First-principles data

Calculations on a (10-14) slab of chromium dinitride (CrN2) (space group P63/mmc) (non-spin-polarized) with r2SCAN yield a surface energy per unit area of 2.81 J/m2.
With PBEsol+DMFT at 600 K with a fixed double counting, we obtain for CsCl-type HfCo a share of the density of states projected onto magnetic ions at the poorer gap edge in dynamical mean-field theory (0 if there is no gap or a wide band sets it) of 0.00 % and a DMFT average long-lived local moment per Co atom of 0.49 μB.
With HSE06, we obtain for Bi1 Ca2 F1 (space group Cmcm) a calculated direct band gap of 1.06 eV and a calculated band gap in the presence of spin-orbit coupling of 0.75 eV.
Calculations on Ba1 K4 Sb2 (space group R-3m) with r2SCAN+rVV10 yield an average volume per atom of 40.1 Å³/atom.
Calculations on the δ-yttrium sulfide(10-3) surface with r2SCAN+rVV10 yield a surface energy per unit area of 0.72 J/m2.
With r2SCAN, Reuss's bound at 300 K, we obtain for As3 Ga4 Sb1 (space group P-43m) a r2SCAN Reuss-averaged bulk modulus at 300 K of 64.3 GPa.
With r2SCAN, we obtain for KIrS2 (space group R-3m) a calculated E_g of 1.51 eV.
With r2SCAN, we obtain for Ca2Al2O5 (space group Ima2) a magnetization M of 0.00 μ_B/atom.
With r2SCAN, we obtain for CaCoN (space group P42/mmc) a magnetization M of 0.00 μ_B/atom.
Calculations on Dy4 Hg1 S2 (space group Cmcm) with r2SCAN yield an average volume per atom of 24.4 Å³/atom.
Calculations on Cd1 Hg2 S1 Te2 (space group Cmc21) with r2SCAN+rVV10 yield a shear modulus of 14 GPa and an elastic modulus of 37 GPa.
Calculations on Sc5 Si3 (space group P63/mcm) with r2SCAN yield a magnetization M of 0.00 μ_B/atom.
With r2SCAN+U, we obtain for Ni1 O4 Ta1 (space group I41md) an E_f of -2.21 eV per atom.
Calculations on Cs6InAs3 (space group P21/m) with r2SCAN+rVV10 yield an E_f of -0.61 eV per atom.
With r2SCAN+rVV10, we obtain for S6 Sn5 (space group C2/m) a bulk modulus of 42 GPa.
Calculations on Mn6 Sn6 Tm1 (space group P6/mmm) with r2SCAN yield a ρ_calc of 8.09 g cm⁻³, a signed distance to the hull of all other phases (positive above) of 0 meV atom⁻¹ and an electronic density of states at the Fermi level N(E_F) of 0.51 per eV per atom.